| Crystal | Case | Method | Remark | Solution energy (taking up rutile SnO2 and giving off monoclinic ZrO2) [eV per Sn] | Change in vacuum-level offset upon doping (face nearer the dopants minus far face) [eV] |
|---|---|---|---|---|---|
| isolated slab with 6 metal-atom layers built from bulk P21/c ZrO2 in the (-111) orientation | bare film, 1 Zr replaced by Sn per 44 Å², dopants one cation layer below the surface | LDA on r2SCAN+rVV10 geometries | not checked against measurements | 0.440 | -0.01 |